Calculated properties

Crystal, System, Theory, Remark, ΔG‡ for H transfer via TS3 measured from the separated reactants at 25 °C [kJ mol⁻¹]
the aqueous cleavage of the Si-O bond of Si(NH2)3-OSiH3 (a cluster model of silicon oxynitride) by H2PO4⁻, "3 further explicit waters, etchant at 1 mol/L, associative path", ωB97M-V/C-PCM//B3LYP-D4, "this method missed its lab check; in ωB97M-V/SMD it lies below a neighboring minimum, so is no barrier from that side", 33.6